Simulation summary

## PbSn(100) surface [Pmma, orthorhombic], 11.9 Å film
PBEsol results
work function Φ: 4.3 eV

## C₂GeSi₃ [I4̄m2, tetragonal]
MACE-MPA-0 (machine-learned potential) results
c44: 69.61 GPa
polycrystalline Poisson's ratio ν (Hill average): 0.302
empirical-model Hv: 9.898 GPa
longitudinal wave velocity of the polycrystalline aggregate: 7.842 km/s
aggregate shear-wave velocity V_S: 4.175 km/s
elastic-constant Debye temperature T_D: 586.0 K

## CGeSiSn(112̄0) surface [P3m1, trigonal], 3.7 Å film
RPBE results
electron affinity (EA): 3.9 eV

## NiPtSi₂ [Pmc2₁, orthorhombic]
PBE results
remark: doubtful: it includes the strain energy of another functional's geometry
heat of formation: -0.6 eV per atom

## AuCuSn₂ [R3, rhombohedral], neutral copper vacancy (V_Cu) (site 3 of 3), 24-atom cell, from the pure elements
PBE results
ΔE_f: 0.3 eV

## KLaRuO4 [I4mm], N substituting for O (next to 1 Ru), under +3% of biaxial strain in the (001) plane, 12.5% N
PBE results
DOS near E_F (about ±0.4 eV): 0.782 states/eV per atom

## Al₃GeMo₃Si₂ [C2, monoclinic]
PET-OMat-S (machine-learned potential) results
average volume per atom: 15 Å^3/atom

## BiSbSe₂Te [R3m, rhombohedral]
PET-OMat-S+D3(BJ) (machine-learned potential) results
average volume per atom: 29 Å^3/atom

## AlB₃N₂P₂ [P2₁/m, monoclinic]
revTPSS results
remark: doubtful: it includes the strain energy of another functional's geometry
heat of formation: -0.2 eV per atom

## wurtzite GeSi(112̄0) surface [P6₃mc, hexagonal], 7.9 Å film, hydrogen-capped
PET-OMAD-S (machine-learned potential) results
surface formation energy with respect to the bulk and H₂ molecules: 0.228 J/m^2

## Cd₂SSe(112̄0) surface [R3m, rhombohedral], 6.3 Å film
PBEsol results
IP: 5.7 eV

## TaNb2C3 [I4/mmm], neutral C vacancy (next to 2 Nb and 4 Ta), 30-atom cell, from the pure elements
SCAN results
remark: doubtful: it includes the strain energy of another functional's geometry
ΔE_f: 0.6 eV

## AuCuSn, film, in (001) orientation,, about 13 Å thick ({001} on the underlying tetragonal axes), with Sb for the outermost Sn
PBE results
work function Φ: 4.6 eV

## AgAu₂Sn [Cmcm, orthorhombic]
PET-OMAD-S (machine-learned potential) results
average volume per atom: 19 Å^3/atom

## m-zirconium(IV) oxide(010) surface, 10.4 Å film
PBE results
electron affinity (EA): 1.6 eV
expt.: ZrO2 (phase not stated): electron affinity 2.5 eV

## zinc indium telluride [I4̄2m, tetragonal]
r²SCAN results
hole effective mass (harmonic mean over directions): 0.243 m₀

## Cu₂GaInO₄ [P3̄m1, trigonal], neutral interstitial hydrogen atom (Hᵢ), 32-atom cell, from the pure elements
MACE-MPA-0 (machine-learned potential) results
ΔE_f: 0.5 eV

## CuPt-ordered AlAs₂Ga(112̄0) surface, 10.1 Å film
PBEsol results
calculated electronic band gap: 0.7 eV

## Ag₃Sb(100) surface [Pmmn, orthorhombic], 9.8 Å film
optB88-vdW results
remark: doubtful: it includes the strain energy of another functional's geometry
surface energy per unit area: 0.7 J/m^2

## TlI [Cmcm], sheet, 2 layers
r²SCAN results
calculated electronic band gap: 2.7 eV
expt.: bulk TlI (Cmcm): band gap 2.8 eV

## Cd₅Mg₃S₆Se₄Zn₂ [P1, triclinic]
PET-OMat-S (machine-learned potential) results
average volume per atom: 25 Å^3/atom

## hcp aluminium [P6₃/mmc, hexagonal]
PW91 results
remark: doubtful
DOS near E_F (about ±0.4 eV): 0.480 states/eV per atom

## CaCdGeP₂ [P6₃mc, hexagonal], gold dopant on a cadmium site (Au_Cd), 1 in 6
PBEsol results
remark: doubtful
net spin magnetisation per cell: 0.391 μB
largest single-site spin moment (m_max): 0.025 μB

## MoS₆W₂ [Cm, monoclinic], two-dimensional crystal, 3 layers
PBE+D3(BJ) results
average distance from each atom to its closest neighbor: 2.404 Å
z_max − z_min of the atomic positions: 15.23 Å
mean interlayer spacing ⟨d⟩: 6.042 Å

## CdHgSSe [R3m], (11-20) surface, 8.5 Å film
HSE06 results
calculated minimum direct energy gap: 1.908 eV

## Pb3Si2GeC6 [P31m]
PET-MAD-S 1.6+D3(BJ) (machine-learned potential) results
average volume per atom: 14 Å^3/atom

## ReTe2 [Pa-3], (110) surface, 9.2 Å film
PBE results
remark: doubtful: it includes the strain energy of another functional's geometry
surface energy per unit area: 0.7 J/m^2

## 1T-cobalt ditelluride, two-dimensional crystal, 3 layers
LDA (VWN) results
DOS near E_F (about ±0.2 eV): 0.578 states/eV per atom

## HfSe₄Ta [P3̄m1, trigonal], phosphorus dopant on a selenium site (P_Se) (next to 3 Hf), 1 in 16
optB88-vdW results
DOS near E_F (about ±0.4 eV): 0.372 states/eV per atom

## BiSb3Se2Te4, neutral Se vacancy (next to 1 Bi and 5 Sb) in a sheet, 20-atom cell
revPBE results
calculated width of the largest electronic gap close to E_F: 0.388 eV
calculated energy gap between occupied and unoccupied states: 0.327 eV

## GeSi₅(112̄0) surface [P3m1, trigonal], 5.9 Å film, hydrogen-capped
HSEsol results
electron affinity (EA): 3.2 eV

## Ga2AlAs3 [Imm2], (100) surface, 10.0 Å film
r2SCAN+D3(BJ)-ATM results
electron affinity (EA): 4.2 eV